Calculated properties

Task: estimate the transition-state theory on r²SCAN+rVV10 (no better than guessing on published processes) result for the initial uptake of Mo(C6H6)2 after the inhibitor aniline (100 Pa; a layer with a one-molecule gap in each cell wherever it stays) on bare Mo(110) vs. amorphous Si3N4 (4.3 nm⁻² NH2, 4.3 nm⁻² NH) (under 10 Pa of precursor) (remark: this method missed its lab check on sticking probabilities; first steps on ideal surfaces, not a film's selectivity; one patch of a glass that a learned potential made; the limits are for a further step that takes 1 s or no time; the slab has a lower form; this approach missed its lab check on selectivity; uptake on Si3N4 may be too low).
Answer: lower bound on the base-10 logarithm of the uptake rate on Mo(110) relative to Si3N4 at 150 °C 16.8, lower bound on the base-10 logarithm of the uptake rate on Mo(110) relative to Si3N4 at 250 °C 14.5, lower bound on the base-10 logarithm of the uptake rate on Mo(110) relative to Si3N4 at 350 °C 13.0, log10(uptake rate on Mo(110) / uptake rate on Si3N4) at 150 °C, upper limit 20.4, log10(uptake rate on Mo(110) / uptake rate on Si3N4) at 250 °C, upper limit 17.4 and log10(uptake rate on Mo(110) / uptake rate on Si3N4) at 350 °C, upper limit 15.2